Calculations on the (0001) face of Ru2Ir3B3 [P3m1, trigonal] with r2SCAN yield a surface energy per unit area of 2.2 J m⁻².